Computed values

| Crystal | Space group | System | Functional | Remark | Result |
|---|---|---|---|---|---|
| zinc-blende ZnS(110) at 1 ML H2S (one per top Zn), a third of it split into SH and H | - | C atom (in C5H16NSi, which has no bond to the surface; bonded to 3 H and Si; one of 3 alike) of reacted SiMe3(NMe2) (turned into C5H16NSi (with H from the slab, with no bond to the surface)), at a coverage of 0.82/nm² | r2SCAN on r2SCAN+rVV10 geometries | the surface is metastable, as it has a lower form; other products may be lower | Bader charge on C in the ground state -0.77 e; C Bader charge (core-hole state, incl. hole charge) -1.42 e; screening electrons gained by the adsorbate with the core hole (Bader count, which overstates charge transfer) 0.09; max–min spread in initial-state C 1s chemical shifts among like atoms 0.53 eV |
| 4H-silicon carbide | P63mc | H–O complex (H_i–O_C), 4H polytype, charge -1, on the C site with 4 Si at 1.89 Å, atom: C with 4 Si at 1.84 to 1.89 Å, 2.3 Å from the defect | r2SCAN | - | ground-state Bader charge of C -2.73 e; Bader charge difference Δq of C (defective minus pristine crystal) 0.00 e |
| bare TiN(100) surface | - | C atom (in C4H10O3P; bonded to 2 H and 2 C; one of 2 alike) of reacted BuPO3H2 (split into C4H10O3P (on Ti) and H (on Ti)), at a coverage of 0.56/nm² | r2SCAN on r2SCAN+rVV10 geometries | other products may be lower | Bader charge on C in the ground state 0.07 e; max–min spread in initial-state C 1s chemical shifts among like atoms 0.30 eV |
| bare (0001)-oriented slab of hexagonal La2O3 | - | C atom (in C4F3; bonded to F and C, and to O of the surface; C-F 1.33 Å, C-C 1.46 Å, C-surface O 1.21 Å) of reacted hexafluorobutadiene (split into 3 × F (on La) and C4F3 (on La and O)), at a coverage of 0.83/nm² | r2SCAN on r2SCAN+rVV10 geometries | other products may be lower | Bader charge on C in the ground state 1.60 e |
| bare Ir(111) surface | - | C atom (in C8H20N2Si; bonded to N and 3 C; C-N 1.49 Å, C-C 1.53 Å) of reacted SiH2(NHtBu)2 (split into C8H20N2Si (on Ir) and 2 × H (on Ir)), at a coverage of 0.63/nm² | r2SCAN on r2SCAN+rVV10 geometries | other products may be lower; a charge-transfer final state, so the main line may lie higher | C Bader charge (core-hole state, incl. hole charge) -0.69 e; screening electrons gained by the adsorbate with the core hole (Bader count, which overstates charge transfer) 0.51 |
| Ru2Al3 | I4/mmm | interstitial C (C_i) diffusion, at the highest-energy transition state for diffusion along [001], C coordinated by 2 Ru and 2 Al | r2SCAN | - | q_Bader(C) -1.66 e; Bader atomic volume of carbon 11.6 Å³ |
| bare Ru(0001) surface | - | C atom (bonded to H, 2 C and Mo; C-C 1.47 to 1.48 Å, C-Mo 2.23 Å) of intact adsorbed Mo(C6H6)2, at a coverage of 0.99/nm² | r2SCAN on r2SCAN+rVV10 geometries | partly dissociated, with a bond stretched by over 18%; at best metastable, as a reacted form is lower | Bader charge on C in the ground state -0.19 e; C Bader charge (core-hole state, incl. hole charge) -1.14 e; screening electrons gained by the adsorbate with the core hole (Bader count, which overstates charge transfer) 0.92 |
| Mo(110) with one threefold-site O atom per two top-layer Mo atoms (2×1 periodicity) | - | C atom (bonded to O and Ru, and to 3 Mo of the surface; one of 2 alike) of intact adsorbed tricarbonyl(1,3-cyclohexadiene)ruthenium, at a coverage of 0.89/nm² | r2SCAN on r2SCAN+rVV10 geometries | a bond of the surface opens | Bader charge on C in the ground state -0.02 e; C Bader charge (core-hole state, incl. hole charge) -0.59 e; screening electrons gained by the adsorbate with the core hole (Bader count, which overstates charge transfer) 1.06; max–min spread in initial-state C 1s chemical shifts among like atoms 0.19 eV |
| α-cristobalite SiO2(101) with 4.9 single silanols per nm² | - | C atom (in C9H24N3O3Zr; bonded to 3 H and N; one of 3 alike) of the adsorbed product of the step O-Zr(NEtMe)3* + O3 → O-Zr(NEtMe)2(NMeCHMe-OOOH)* (earlier: Zr(NEtMe)4 binds at O-H and loses NEtMe as HNEtMe), coverage 0.61 per nm² | r2SCAN on r2SCAN+rVV10 geometries | the product may have lower forms | Bader charge on C in the ground state 0.39 e; C Bader charge (core-hole state, incl. hole charge) -0.75 e; screening electrons gained by the adsorbate with the core hole (Bader count, which overstates charge transfer) 0.09; max–min spread in initial-state C 1s chemical shifts among like atoms 0.34 eV |
| pristine bixbyite-type In2O3(111) | - | C atom (bonded to 3 H and N; 1.5 Å above the adsorbate-free surface's top heavy atom; one of 2 alike) of intact adsorbed Hf(NEtMe)4, at a coverage of 0.56/nm² | r2SCAN on r2SCAN+rVV10 geometries | - | Bader charge on C in the ground state 0.36 e; C Bader charge (core-hole state, incl. hole charge) -0.81 e; screening electrons gained by the adsorbate with the core hole (Bader count, which overstates charge transfer) 0.15; max–min spread in initial-state C 1s chemical shifts among like atoms 0.15 eV |
| bare β-Ga2O3(010) | - | C atom (in C3H9Si; bonded to 3 H and Si; one of 3 alike) of reacted SiMe3Cl (split into C3H9Si (on O) and Cl (on Ga)), coverage 0.73 per nm² | r2SCAN on r2SCAN+rVV10 geometries | the surface is metastable, as it has a lower form; other products may be lower | Bader charge on C in the ground state -0.74 e; C Bader charge (core-hole state, incl. hole charge) -1.42 e; screening electrons gained by the adsorbate with the core hole (Bader count, which overstates charge transfer) 0.13; max–min spread in initial-state C 1s chemical shifts among like atoms 0.27 eV |
| bare AlN(10-10) surface | - | C atom (in C6O5W; bonded to O and W; one of 4 alike) of reacted W(CO)6 (split into C6O5W (on Al and N) and O (on Al)), at a coverage of 1.08/nm² | r2SCAN on r2SCAN+rVV10 geometries | other products may be lower | Bader charge on C in the ground state 0.90 e; max–min spread in initial-state C 1s chemical shifts among like atoms 0.67 eV |
| (2×1)-reconstructed Ge(100) surface with one Ge–OH and one Ge–H per dimer, all Ge–OH on the same side of the row | - | C atom (in C2H4; bonded to 2 H and C, and to Ge of the surface; one of 2 alike) of reacted C2H4 (inserted into a surface Ge-Ge bond), at a coverage of 0.78/nm² | r2SCAN on r2SCAN+rVV10 geometries | other products may be lower | Bader charge on C in the ground state -0.26 e; C Bader charge (core-hole state, incl. hole charge) -1.18 e; screening electrons gained by the adsorbate with the core hole (Bader count, which overstates charge transfer) 0.59; max–min spread in initial-state C 1s chemical shifts among like atoms 0.06 eV |
| hydroxylated (001) surface of monoclinic HfO2 with 7.6 bridging OH groups per nm² | - | C atom (in C11H24N3Zr; bonded to 3 H, N and Zr) of reacted ZrCp(NMe2)3 (turned into C11H24N3Zr (with H from the slab, on Hf and O)), at a coverage of 0.95/nm² | r2SCAN on r2SCAN+rVV10 geometries | other products may be lower | Bader charge on C in the ground state 0.20 e; C Bader charge (core-hole state, incl. hole charge) -0.85 e; screening electrons gained by the adsorbate with the core hole (Bader count, which overstates charge transfer) 0.16 |
| Cl-terminated Si0.5Ge0.5(100)-(2×1) (one Cl per dimer atom) | - | C atom (in C5H5; bonded to 2 C, and to Si of the surface) of reacted MgCp2 (turned into C10H10ClMg (with Cl from the slab, on Cl and Si)), at a coverage of 0.82/nm² | r2SCAN on r2SCAN+rVV10 geometries | one random arrangement of the alloy; other products may be lower | Bader charge on C in the ground state -0.68 e |
| Ti2AlN | P63/mmc | one C atom captured by the N monovacancy, C adjacent to 6 Ti | r2SCAN | - | q_Bader(C) -2.02 e; Bader atomic volume of carbon 12.4 Å³ |
| bare RuAl(110) surface | - | C atom (bonded to 2 H and C, and to Ru of the surface) of intact adsorbed (2,4-dimethylpentadienyl)(ethylcyclopentadienyl)ruthenium, at a coverage of 1.00/nm² | r2SCAN on r2SCAN+rVV10 geometries | partly dissociated, with a bond stretched by over 18% | Bader charge on C in the ground state -0.32 e; C Bader charge (core-hole state, incl. hole charge) -1.29 e; screening electrons gained by the adsorbate with the core hole (Bader count, which overstates charge transfer) 0.82 |